Q: What does r2SCAN+rVV10 give for the reaction RuCpEt(CO)2 → Ru(C5H5)(CO)2* + Et* (RuCpEt(CO)2 = dicarbonyl(cyclopentadienyl)(ethyl)ruthenium) on bare Cu(111) slab (0.88 nm² supercell) (remark: the saddle may be that of another motion)?
A: The d<sub>TS</sub>(Ru–C) of the bond cleaved in the reaction is 3.01 Å and the lower bound on the imaginary frequency of the transition state is 36 cm⁻¹.

Q: What does r2SCAN+rVV10 give for the reaction RuCp2 → Ru(C5H5)* + C5H5* (dissociative adsorption) on bare Rh(111) (0.99 nm² cell) (remark: crowded by its periodic images; r2SCAN+rVV10's magnetism here may be an artefact; the saddle covers only a later part of the step; the saddle may be that of another motion)?
A: The length of the shortest of 5 scissile Ru–C bonds in the TS geometry is 2.95 Å, the TS bond length r(Ru–C), longest of 5 bonds broken in the reaction is 4.84 Å and the lower bound on the imaginary frequency of the transition state is 73 cm⁻¹.

Q: What does r2SCAN+rVV10 give for the reaction Ru(dmbd)(CO)3 → Ru(dmbd)(CO)2* + CO* (dissociative adsorption; dmbd = 2,3-dimethylbutadiene) on uncovered Pt(111) surface (1.07 nm² surface cell) (remark: its electronic state is in doubt)?
A: The TS bond length of the Ru–C bond that is cleaved is 2.55 Å and the lower bound on the imaginary frequency of the transition state is 161 cm⁻¹.

Q: What does r2SCAN+rVV10 give for the reaction Ru(tmm)(CO)3 → Ru(tmm)(CO)2* + CO* (with further changes of bonds; Ru(tmm)(CO)3 = tricarbonyl(trimethylenemethane)ruthenium) on bare NiSi(010), in the setting Pnma, whose b is the shortest axis (1.13 nm² cell) (remark: the slab has a lower form)?
A: The d<sub>TS</sub>(Ru–C) of the bond cleaved in the reaction is 2.03 Å, the lower bound on the imaginary frequency of the transition state is 107 cm⁻¹ and the ZPE correction to E<sub>TS</sub> (reference: separated reactants) is -0.05 eV.

Q: What does r2SCAN+rVV10 give for the reaction Ru(dmbd)(CO)3 → Ru(dmbd)(CO)2* + CO (Ru(dmbd)(CO)3 = tricarbonyl(2,3-dimethylbutadiene)ruthenium) on H-passivated Si(100)-2×1 with each dimer atom bonded to one H (1.18 nm² supercell)?
A: The d<sub>TS</sub>(Ru–C) of the bond cleaved in the reaction is 3.22 Å, the lower bound on the imaginary frequency of the transition state is 30 cm⁻¹ and the ZPE correction to E<sub>TS</sub> (reference: separated reactants) is -0.05 eV.

Task: estimate the r2SCAN+rVV10 result for the reaction Ru(tmm)(CO)3 → Ru(CO)3* + tmm* (Ru(tmm)(CO)3 = tricarbonyl(trimethylenemethane)ruthenium) on bare W(110) (1.13 nm² cell).
Answer: Ru-C interatomic distance at the TS geometry (min. of 4 bonds broken in the reaction) 2.65 Å, longest ruthenium–carbon distance in the transition state among the 4 such bonds broken in the reaction 4.78 Å and lower bound on the imaginary frequency of the transition state 86 cm⁻¹